formula & space group & case & functional & remark & result \\
\hline
TiAlN2 & I-42d & - & HSE06 hybrid DFT & - & density of states within about 0.4 eV of the Fermi energy 0.390 states/eV per atom \\
GeBi2S4 & R-3m & - & r2SCAN meta-GGA & doubtful & reciprocal of the direction-averaged inverse hole effective mass 0.431 mₑ \\
La$_2$ZnGe & No. 225 & Ca replacing La, 1 out of 16 & DFT (PBEsol) & - & energy of substitution 0.2 eV \\
CaSnS2 & P4/mmm & - & HSE06 hybrid DFT & - & theoretical bandgap 0.0 eV \\
BaCa$_2$Mg(110) slab & No. 99 & slab thickness = 11.6 Å & HSE06 hybrid DFT & doubtful: it includes the strain energy of another functional's geometry & surface formation energy 0.4 J/m² \\
HfSe & No. 109 & - & HSE06 hybrid DFT & - & theoretical minimum direct band gap 0.266 eV \\
Ta$_2$TiC$_3$ & No. 47 & neutral C monovacancy (site 1 of 4), supercell of 48 atoms & HSE06 hybrid DFT & - & density of states within about 0.4 eV of the Fermi energy 0.242 states/eV per atom \\
ZrTiNbN$_3$(110) slab & No. 107 & slab thickness = 8.8 Å & WC & doubtful: it includes the strain energy of another functional's geometry & surface formation energy 1.5 J/m² \\
Hg$_4$S$_2$SeTe & No. 25 & neutral S interstitial, supercell of 32 atoms & B1WC & - & theoretical widest DOS gap near the Fermi level E$_F$ 0.680 eV; theoretical HOMO-LUMO energy gap ΔE$_{HL}$ 0.680 eV \\
YRh2Ga2 & P4/nmm & (100) surface, 8.4 Å film & HSE06 hybrid DFT & - & work function φ 3.9 eV \\
B33 HfPt & - & neutral Hf monovacancy, supercell size: 24 atoms, chemical potential limit: Hf-rich & DFT (PBEsol) & - & defect formation enthalpy ΔH$_f$ 4.0 eV \\
Mg$_2$HgZn$_2$Te$_5$(100) slab & No. 44 & slab thickness = 8.9 Å & DFT (PBEsol) & - & theoretical minimum direct band gap 1.722 eV \\
MnFe$_2$Ni$_2$(110) slab & No. 123 & slab thickness = 6.9 Å & HSE06 hybrid DFT & - & work function φ 4.2 eV \\
Sr$_2$IrGa$_2$ & No. 12 & neutral Ga interstitial, supercell of 30 atoms & r2SCAN+SOC & - & density of states within about 0.4 eV of the Fermi energy 0.604 states/eV per atom \\
In4Al3As4Sb3 & Imm2 & - & TASK & - & theoretical widest DOS gap near the Fermi level E$_F$ 1.002 eV; theoretical HOMO-LUMO energy gap ΔE$_{HL}$ 1.002 eV \\
La6AlTe2 & P-62m & (10-10) surface, 22.4 Å film & r2SCAN meta-GGA & - & surface formation energy 0.6 J/m² \\
CuH$_6$N$_2$Br & No. 15 & Te replacing Br, 25% Te-doped & DD-r2SCANH & - & theoretical widest DOS gap near the Fermi level E$_F$ 2.127 eV; theoretical HOMO-LUMO energy gap ΔE$_{HL}$ 1.753 eV; total magnetization of the cell 1 Bohr magnetons; largest atomic spin magnetic moment 0.262 Bohr magnetons \\
La$_2$NTe & No. 129 & - & r2SCAN meta-GGA & - & density of states within about 0.2 eV of the Fermi energy 0.462 states/eV per atom \\
PtBi$_2$Se(11-20) slab & No. 166 & slab thickness = 7.9 Å & r2SCAN+SOC & doubtful: it includes the strain energy of another functional's geometry & surface formation energy 0.5 J/m² \\
BaPdZnSb$_2$ & No. 67 & Pb replacing Sb (4-fold site), 1 out of 12 & PET-MAD-S 1.6 (machine-learned potential) & - & energy of substitution 0.4 eV \\
Nb$_4$VGa$_3$(101) slab & No. 140 & slab thickness = 11.1 Å & r2SCAN+SOC & - & work function φ 4.0 eV \\
IrCo2Ni & P-6m2 & (11-20) surface, 7.8 Å film & DFT-LDA & - & total magnetic moment per atom 1.1 μB per atom \\
tetragonal AsBa$_6$Br$_4$Cl$_2$Sb & I4/mmm, No. 139 & - & DFT-LDA & - & reciprocal of the direction-averaged inverse hole effective mass 0.254 mₑ; enthalpy of mixing ΔH$_{mix}$ from the P4/mmm end members Ba$_3$AsClBr$_2$ and Ba$_3$SbClBr$_2$ -3.253 meV atom⁻¹ \\
Y2TaNbSi2 & P-4m2 & neutral Ta interstitial, 24-atom cell, from the pure elements & r2SCAN-L & doubtful: it includes the strain energy of another functional's geometry & defect formation enthalpy ΔH$_f$ 4.7 eV \\
MnPd2Ga & - & (100) film, about 8 Å thick ({110} on the underlying tetragonal axes), with Al for the outermost Ga & DFT (PBEsol) & doubtful & density of states within about 0.2 eV of the Fermi energy 0.574 states/eV per atom; spin polarization near the Fermi level -7.82 % \\
MgRh$_2$ & No. 227 & Ir replacing Rh, 1 out of 16 & WC & - & density of states within about 0.4 eV of the Fermi energy 1.046 states/eV per atom \\
Ti$_2$Co$_3$Ni$_4$Al$_5$ & No. 99 & Ir replacing Co (site 2 of 3), 8.33% Ir-doped & r2SCAN meta-GGA & - & density of states within about 0.4 eV of the Fermi energy 0.647 states/eV per atom \\
Cs$_3$MnI$_5$ & No. 140 & neutral I monovacancy (next to 1 Mn), supercell of 36 atoms & DD-RSH-CAM & - & theoretical widest DOS gap near the Fermi level E$_F$ 3.817 eV; total magnetization of the cell 19 Bohr magnetons; largest atomic spin magnetic moment 4.732 Bohr magnetons \\
V$_2$Mo(110) slab & No. 139 & slab thickness = 8.5 Å & DFT-LDA & - & work function φ 5.1 eV \\
Ti$_3$Ru$_4$Zn & No. 166 & - & PET-MAD-S 1.6 (machine-learned potential) & - & mean atomic volume 14 Å³ per atom \\
In$_3$GaSb$_4$ & No. 5 & neutral Sb interstitial, supercell of 24 atoms & DFT (PBEsol) & doubtful: a label or description may not fit the structure that was computed & density of states within about 0.4 eV of the Fermi energy 0.419 states/eV per atom \\
Ca$_4$In$_2$Ga$_2$P$_3$N & No. 107 & - & DFT (PBEsol) & doubtful & density of states within about 0.4 eV of the Fermi energy 0.268 states/eV per atom \\